Computed values

an extra F atom in amorphous Ru50Ta50, mean over cells
functional: r2SCAN meta-GGA
remark: not checked against measurements; a learned potential made the glass
zero-point correction to the solution energy at the most stable site (from F2 gas): 0.03 eV

added chlorine atom in amorphous Ti₃₇Al₂₇C₃₆, mean of the per-cell values
functional: r2SCAN meta-GGA
remark: not checked against measurements; a site's energy may be too low, if the glass itself settled; a most stable site has a host atom moved to another place, and a lower one may have been missed; a learned potential made the glass
zero-point correction to the solution energy at the most stable site (from Cl2 gas): 0.02 eV
zero-point correction to the activation energy of diffusion: 0.00 eV

added oxygen atom in amorphous W₂N, mean of the per-cell values
functional: r2SCAN meta-GGA
remark: not checked against measurements; a cell of the glass isn't fully settled; a learned potential made the glass
zero-point correction to the solution energy at the most stable site (from triplet O2 gas): 0.04 eV

added fluorine atom in amorphous MoN, mean of the per-cell values
functional: r2SCAN meta-GGA
remark: not checked against measurements; a most stable site has a host atom moved to another place, and a lower one may have been missed; a learned potential made the glass
zero-point correction to the solution energy at the most stable site (from F2 gas): 0.03 eV
zero-point correction to the activation energy of diffusion: 0.00 eV

added fluorine atom in amorphous Ti₃₅Si₂₂N₄₃, mean of the per-cell values
functional: r2SCAN meta-GGA
remark: not checked against measurements; the glass itself settled at a site, which makes this unsure; a learned potential made the glass
zero-point correction to the solution energy at the most stable site (from F2 gas): 0.02 eV
zero-point correction to the activation energy of diffusion: -0.01 eV

an extra N atom in amorphous TiSi, mean over cells
functional: r2SCAN meta-GGA
remark: not checked against measurements; a site's energy may be too low, if the glass itself settled; a learned potential made the glass
zero-point correction to the solution energy at the most stable site (from N2 gas): 0.02 eV
zero-point correction to the activation energy of diffusion: -0.03 eV

added oxygen atom in amorphous Ta₄N₅, mean of the per-cell values
functional: r2SCAN meta-GGA
remark: not checked against measurements; a most stable site has a host atom moved to another place, and a lower one may have been missed; a learned potential made the glass
zero-point correction to the solution energy at the most stable site (from triplet O2 gas): 0.03 eV

added fluorine atom in amorphous Ti₃₅Al₁₅N₅₀, mean of the per-cell values
functional: r2SCAN meta-GGA
remark: not checked against measurements; a most stable site has a host atom moved to another place, and a lower one may have been missed; a learned potential made the glass
zero-point correction to the solution energy at the most stable site (from F2 gas): 0.03 eV